r2SCAN run on YScO3 in Ibca finished: ε∞ (r2SCAN) = 4.02
r2SCAN+rVV10 run on wolframite-type MgWO4 in P2/c, (010) surface finished: ionization potential (IP) = 7.31 eV
r2SCAN run on triclinic Ti₂Sr₅N₆ in P1̄, triclinic finished: magnetic moment = 0.00 μB/atom
r2SCAN run on monoclinic ordered CuGaSe₁.₅S₀.₅ in C2, monoclinic finished: bulk elastic modulus = 73 GPa
HSE06+MBD-FI (on r2SCAN+D4's structures) run on orthorhombic AsPO₄ in Pnma, orthorhombic, scheme: MBD-FI, parts: layers finished: exfoliation energy at the HSE06+MBD-FI level = 47.2 meV Å⁻²
HSE06 run on orthorhombic Sn₈CrCd₇Cu₁₆Te₁₆S₁₆ in Fmm2, orthorhombic finished: calculated VBM–CBM gap = 0.57 eV
r2SCAN run on monoclinic ordered BeSnAs₁.₅P₀.₅ in C2, monoclinic finished: shear modulus = 49 GPa, Young modulus = 119 GPa
r2SCAN+rVV10 run on monoclinic In₃Bi₂S₇ in C2/m, monoclinic finished: Eb (hydrogenic donor) = 8.3 meV, orbit radius of a donor electron in the hydrogenic model = 27.1 Å, ε_static (point-charge screening) = 33.0